DFT results

| compound | symmetry | system | functional | remark | result |
|---|---|---|---|---|---|
| alpha-quartz silica | - | complex of copper at an interstitial site and gallium incorporated on the silicon sublattice, charge -1, spin 1/2, about C1 symmetry, nucleus: Ga with 4 O at 1.77 to 1.85 Å, part of the defect, 2.82 Å from the atom with the most spin | r2SCAN on HSE06 geometries | this charge is never the stable one | ⁶⁹Ga nuclear quadrupole coupling eQV_zz/h 25.6 MHz; Voronoi spin population of the atom 0.002 electrons |
| GaAl$_{7}$N$_{8}$ | Cm | palladium incorporated on the aluminum sublattice, alloy with ordered site occupancy, 2a crystallographic site with 4 adjacent nitrogen atoms, 1.90 Å away on average | r2SCAN with HSE06 band edges | less sure for a partly filled d or f shell; an unsure finite-size correction; the host's gap may be too narrow | (2-/3-) thermodynamic transition level above the valence band edge 4.39 eV; (2-/3-) thermodynamic transition level below the conduction band edge 0.84 eV |
| isolated slab with 8 metal-atom layers built from bulk ferroelectric Pca21 Hf$_{0.5}$Zr$_{0.5}$O$_{2}$ in the (101) orientation | - | polar axis: c, ordering: alternate Hf and Zr planes, adsorbate loading per face: 3 HCl per 37 Å² | r2SCAN+rVV10 | not checked against measurements; it may have no barrier to the lower form; only metastable | mean cation Bader charge Q$_{B}$ in cation layer 7 from the positively polarised surface 2.69 e; mean cation Bader charge Q$_{B}$ in cation layer 8 from the positively polarised surface 2.61 e |
| (111) surface of copper, initially bare, with 9.1 oxygen atoms added per square nanometer | - | recoil ejection of O from the surface, O atom 1.45 Å below the topmost atom, with 4 O-Cu bonds to the surface, 7.426 eV recoil along the outward surface normal, 0.66 nm² cell, 0 K, single trajectory | r2SCAN molecular dynamics | - | force on oxygen directed back towards the surface at 5.8 fs 2.53 eV/Å; force on oxygen directed back towards the surface at 12.15 fs 2.93 eV/Å; force on oxygen directed back towards the surface at 18.14 fs 2.02 eV/Å; force on oxygen directed back towards the surface at 26.28 fs 1.82 eV/Å; force on oxygen directed back towards the surface at 35.59 fs 1.36 eV/Å; force on oxygen directed back towards the surface at 46.14 fs 1.06 eV/Å |
| gas-phase ligand exchange between Hf(CH$_{3}$)$_{3}$F and Al(CH$_{3}$)$_{3}$ to form Hf(CH$_{3}$)$_{4}$ and Al(CH$_{3}$)$_{2}$F | - | - | collision-limit rate theory on r2SCAN-D4//ωB97X-D3(BJ) | not checked against measurements; no saddle was found, and the real rate may be far lower | log10 k$_{∞}$ at 100 °C (upper limit, k$_{∞}$ in cm³ molecule⁻¹ s⁻¹) -15.3; log10 k$_{∞}$ at 200 °C (upper limit, k$_{∞}$ in cm³ molecule⁻¹ s⁻¹) -14.0; log10 k$_{∞}$ at 300 °C (upper limit, k$_{∞}$ in cm³ molecule⁻¹ s⁻¹) -13.2; log10 k$_{∞}$ at 400 °C (upper limit, k$_{∞}$ in cm³ molecule⁻¹ s⁻¹) -12.6 |
| hydroxylated (0001) surface of wurtzite ZnO with 5.6 bridging OH groups per nm² | - | N atom (bonded to 2 C and Hf; one of 2 alike) of intact adsorbed Hf(NMe2)4, coverage 0.92 × 10¹⁴ cm⁻² | r2SCAN on r2SCAN+rVV10 geometries | the slab has an unscreened polarization field; a bond of the surface opens | initial-state Bader charge of N (no core hole) -1.28 e; Bader charge on core-ionised N, counting the hole's positive charge -1.20 e; ΔN$_{Bader}$ of the adsorbate (core-hole state minus ground state, overestimates charge transfer) 0.18 |
| Si$_{2}$N$_{2}$O (amorphous, surface groups per nm²: 1.7 NH$_{2}$, 3.4 OH, 3.4 NH) | - | etch step (*O)SiF3 + H2O(g) → *OH + SiF3(OH)(g) (H2O breaking the last Si-O back bond; once the site has reacted with 2 HF; the site also has a dative bond to *NH2), the Si atom with initial neighbours F 1.64 Å, F 1.64 Å, F 1.67 Å, N 1.74 Å, O 1.77 Å, cleaving its 1.77 Å bond, 1.18 nm² slab cell | r2SCAN+rVV10 | one patch of a glass that a learned potential made; one site of one small amorphous model; the reference surface relaxed to a lower form; the surface is metastable, as it has a lower form | calculated initial thin-slab band gap including surface states 4.47 eV |
| reaction of the SiGe model cluster Si(GeH$_{3}$)$_{3}$-GeH$_{3}$ with OH⁻ and N(CH$_{3}$)$_{4}$⁺ in water that breaks the Si–Ge bond | - | associative route in 1 M pre-associated etchant with 3 extra explicit solvent waters | ωB97M-V/C-PCM//B3LYP-D4 | this method missed its lab check | ΔG$_{RC}$ relative to isolated reactants (T = 25 °C) 45.1 kJ mol⁻¹; relative Gibbs energy of TS1 (Si-O formation, 25 °C, separated reactants taken as zero) 38.4 kJ mol⁻¹; ΔG of the first intermediate (adduct) vs. separated reactants at 25 °C 21.7 kJ mol⁻¹; relative free energy of the bond-cleaved second intermediate bearing a new group on its center (25 °C, sum of isolated reactants set to zero) 13.2 kJ mol⁻¹; G(TS3, H transfer) − G(isolated reactants) at 25 °C 20.4 kJ mol⁻¹; G(product complex) − G(separated reactants) at 25 °C -51.9 kJ mol⁻¹ |
| amorphous In-Ga-Zn oxide (In:Ga:Zn = 4:1:1) | - | 14 O atoms (those within 4 Å of the defect) at an O vacancy holding one H (charge -1; as H on metal; the missing O was bonded to 2 In, 1 Ga and 1 Zn; nearest metals Zn at 2.0 Å, In at 2.2 Å, In at 2.3 Å, Ga at 2.5 Å and Ga at 3.3 Å) | r2SCAN | not checked against measurements; a learned potential made the glass; it may ionize in a larger cell; metals trap two of the electrons, and in HSE06 such forms are almost never as stable as charge +1; without the cell's charged background, about 0.2 eV higher per unit of positive charge | mean O 1s binding energy shift in the initial-state approximation, relative to the same atoms without the defect -0.08 eV |
| interstitial H at the (100) twin boundary in monoclinic HfO2 | - | charge state +1, one solute atom per 1.10 nm² | PBEsol | not checked against measurements; no finite-size charge correction | E$_{seg}$ at the most stable site, relative to a bulk HfO$_{2}$ interstitial site (negative = bound) -0.02 eV |
| hexagonal La2O3 | P-3m1 | Si on La's site, charge -1, Cs symmetry | r2SCAN | the structure may be metastable in r2SCAN | average distance between the defect Si atom and 2 neighboring O atoms 1.725 angstrom; net spin magnetic moment 0 Bohr magnetons |
| niobium (Nb) | Im$\bar{3}$m | fully relaxed (110)[001] shear deformation | RPBE | - | Cauchy shear stress at 1.4% shear strain 0.22 GPa; Cauchy shear stress at 3.5% shear strain 0.44 GPa; Cauchy shear stress at 7% shear strain 1.13 GPa; Cauchy shear stress at 10.5% shear strain 2.39 GPa; Cauchy shear stress at 14% shear strain 3.66 GPa; Cauchy shear stress at 17.5% shear strain 5.30 GPa |
| β-gallium oxide | C2/m | aluminum incorporated on the gallium sublattice, Ga site with CN = 6, q = 0, Cs defect geometry | RPBE at r2SCAN's lattice | - | average distance between the defect Al atom and 4 neighboring O atoms 1.902 angstrom |
| H-covered InN(0001)-2×2 with N adatoms | - | reaction Ga(CH3)3(g) + H* → Ga(CH3)2* + CH4(g) (exchange with a surface group; the molecule's C atom bonds to the surface group's H atom, and the rest of the molecule stays on the surface) at a surface N adatom, 1.30 nm² cell | transition-state theory on RPBE//r2SCAN+rVV10 | not checked against measurements | log10 of the gas-surface reaction rate in s⁻¹ per free site at a reactant gas pressure of 1 Torr and 400 °C -4.6; log10 of the gas-surface reaction rate in s⁻¹ per free site at a reactant gas pressure of 1 Torr and 550 °C -3.5; log10 of the gas-surface reaction rate in s⁻¹ per free site at a reactant gas pressure of 1 Torr and 700 °C -2.8; log₁₀ of the first-order rate constant for crossing the barrier from an intermediate, in s⁻¹, at 400 °C 1.0; log₁₀ of the first-order rate constant for crossing the barrier from an intermediate, in s⁻¹, at 550 °C 3.2; log₁₀ of the first-order rate constant for crossing the barrier from an intermediate, in s⁻¹, at 700 °C 4.8 |
| Ni$_{2}$Al$_{3}$ | P$\bar{3}$m1 | freestanding (10$\bar{1}$0) thin film (t = 0.42 nm), 4 atomic layers thick, Al-terminated top and bottom, current in the [1$\bar{2}$10] direction at 300 K | r2SCAN | not checked against measurements; very sensitive to the Fermi level | ballistic conductance per unit width for a Fermi level shift of -0.2 eV 0.990 G₀/nm; ballistic conductance per unit width for a Fermi level shift of -0.1 eV 0.861 G₀/nm; ballistic conductance per unit width for a Fermi level shift of +0.1 eV 3.84 G₀/nm; ballistic conductance per unit width for a Fermi level shift of +0.2 eV 4.97 G₀/nm |
| CH3CH(CH3)NCHCH3 adsorbed on Al/Cu-terminated θ-CuAl2(101) | - | - | rev-vdW-DF2 | - | ΔE$_{ZPE}$ upon adsorption 0.03 eV; net Bader charge of the adsorbate -1.37 e; adsorbate-induced work function change, one adsorbate per 1.41 nm² -0.33 eV; upper end of the adsorbate's harmonic vibrational spectrum 3026 cm⁻¹ |
| reaction SiH$_{3}$Cl* → SiH$_{2}$Cl* + H* on Si-terminated CoSi$_{2}$(111) precovered with 3.4 (EtCp) per nm² | - | cell cross-section 1.49 nm^2 | r2SCAN+rVV10//rev-vdW-DF2 | the same calculation in rev-vdW-DF2 missed its lab check on clean surfaces' barriers; the layer has a lower arrangement that the search missed; DFT didn't follow the whole path | forward barrier E$_{a}$,fwd, referenced to the adsorbed reactant 1.21 eV; E$_{a}$,app (from the gas-phase reactant) 0.86 eV |
| a-In–Ga–Zn–O with cation ratio In:Ga:Zn = 1:1:2 | - | Zn atom (bonded to 4 O at 1.88 to 2.07 Å), melt-quench model no. 7, without defects | HSE06 on r2SCAN geometries | such values missed their lab check; a learned potential made the glass | electric quadrupole interaction constant C_Q(⁶⁷Zn) 22.0 MHz |
| aqueous cleavage of the Si-O bond of Si(OH)$_{2}$-O in the ring Si(OH)$_{2}$O(SiH$_{2}$O)$_{2}$ (a cluster model of strained SiO$_{2}$) by H$_{3}$PO$_{4}$ with H$_{3}$O⁺ | - | associative route in 1 M pre-associated etchant with 3 extra explicit solvent waters | ωB97M-V/C-PCM//B3LYP-D4 | this method missed its lab check | G(product complex) − G(separated reactants) at 25 °C 22.5 kJ mol⁻¹ |
| Ga3AlP4 | P-43m | Si on P's site, an ordered alloy | DD-RSH-CAM | this method missed its lab check | maximum stable charge state, q$_{max}$ 0.00 e; lowest thermodynamically stable charge state -1 e |
| B-doped anatase TiO$_{2}$ (3 B substituting for Ti and 1 interstitial B per 12 formula units) | - | lowest in energy of the arrangements tried, cell shape and volume relaxed, space group P1, parent anatase cell axes with a ≤ b | PBEsol | the same calculation in r2SCAN+rVV10 missed its lab check | soft-mode frequency along the a axis 420 cm⁻¹; frequency of the soft mode polarized along b 179 cm⁻¹; wavenumber of the soft transverse optical phonon polarised along c 333 cm⁻¹; a-axis soft-mode contribution normalized to the a-axis ionic dielectric constant 0.10; fraction of the b-axis ionic permittivity due to the soft mode 0.08; c-axis soft-mode contribution normalized to the c-axis ionic dielectric constant 0.11 |
| Cl elimination from adsorbed SiH$_{3}$Cl to adsorbed SiH$_{3}$ on Si-terminated Mo$_{3}$Si(110) already carrying 8.9 Cl/nm² | - | cell cross-section 1.35 nm^2 | r2SCAN+rVV10//rev-vdW-DF2 | the same calculation in rev-vdW-DF2 missed its lab check on clean surfaces' barriers; the saddle has no imaginary mode on a rigid slab; the layer rearranges into a higher form than its reference, and a lower one may exist; DFT didn't follow the whole path | forward barrier E$_{a}$,fwd, referenced to the adsorbed reactant 2.82 eV; E$_{a}$,app (from the gas-phase reactant) 2.49 eV |
| CoSi | P213 | B20 structure, in shear on (001) along [010], other stresses relaxed | r2SCAN | - | strain normal to the shear plane at 16.4% shear strain 2.2 %; strain normal to the shear plane at 17.5% shear strain 2.5 %; strain normal to the shear plane at 21% shear strain 3.7 % |
| fully H-covered Si(111) (one terminal H per top Si) | - | O atom (in C2H2F3O2; bonded to H and C) of reacted CF3COOH (turned into C2H2F3O2 (with H from the slab, on Si)), coverage 0.87 × 10¹⁴ cm⁻² | r2SCAN ΔSCF on r2SCAN+rVV10 geometries | not checked against measurements; other products may be lower | XPS chemical shift of O 1s vs. O bonded to H and C in the free CF$_{3}$COOH molecule -3.12 eV; O 1s CLS, initial-state component, relative to O bonded to H and C in CF$_{3}$COOH(g) -1.48 eV; final-state (screening) part of the O 1s shift relative to O bonded to H and C in gaseous CF$_{3}$COOH -1.64 eV |